Compound & Space group & Method & Calculated smallest valence-to-conduction band separation at the same k-point [eV] \\
\hline
Ca$_{8}$Ru$_{3}$N$_{8}$ & C2/m, #12 & HSE06 hybrid DFT & 0.76 \\